Calculated properties

formula, system, method, remark, reaction energy (from the separated reactants to the adsorbed products) [eV], reaction energy (from the separated reactants to the separated products) [eV]
amorphous TiO2 with 4.1 OH/nm², "reaction O-H* + Hf(NMe2)4 → O-Hf(NMe2)3* + HNMe2 (Hf(NMe2)4 = tetrakis(dimethylamido)hafnium) at a full inhibitor layer of aniline (bound by aniline + OH* → C6H6N* + H2O; 2.7 per nm²), A = 1.46 nm² per cell", HSE06-D3(BJ)//r²SCAN+rVV10, "not checked against measurements; a surface atom is drawn up, over an unknown barrier; one patch of a glass that a learned potential made", -2.20, -0.66